Computed values

Calculations on OsPd5 [Cmmm] with DFT-PBEsol yield a computed band gap of 0.00 eV.

With vdW-DF-cx, we obtain for TaTiMg<sub>2</sub>N<sub>4</sub> [P2/m] a DOS within ~0.2 eV of E<sub>F</sub> of 0.246 states/eV per atom.